| compound | system | method | remark | s-projected atomic spin population (PAW sphere) [electrons] | p spin population ρ$_{p}$ inside the atom's PAW sphere [electrons] |
|---|---|---|---|---|---|
| a-InGaZnO$_{4}$ (low density, 4.75 g/cc) | O atom (neighbours Ga at 1.83 Å (which has 3 O), In at 2.13 Å (5 O), In at 2.15 Å (6 O); 2.91 Å from the defect) at an O vacancy (charge +1; the missing O was bonded to 2 Ga and 1 Zn; nearest metals Ga at 1.7 Å, Ga at 1.9 Å, Zn at 2.3 Å, Ga at 3.6 Å and In at 3.8 Å) | HSE06 on r2SCAN geometries | a learned potential made the glass; this form is never the stable one in HSE06 | 0.005 | 0.061 |